Simulation summary

crystal; case; theory; remark; result
AlMe2Cl adsorbed on bare Si(111), with adatoms and rest atoms (2×2); coverage 0.65 per nm², reacted: split into AlCH3Cl (on Si) and CH3 (on Si), 1 Al-C bond opened; rev-vdW-DF2//r2SCAN+rVV10; "the same calculation in r2SCAN+rVV10 missed its lab check; counts from the monomer, though the vapour can be largely dimers; other products may be lower"; E_ads for reactive adsorption from the gas phase (negative if exothermic) -2.37 eV
the gas-phase dissociative ionization e⁻ + CF2Br2 → CF2Br + Br⁺ + 2 e⁻; -; B2GP-PLYP-D3(BJ)//ωB97X-D3(BJ); this method's mean absolute error is over its lab check's limit; thermodynamic threshold energy at 0 K 14.31 eV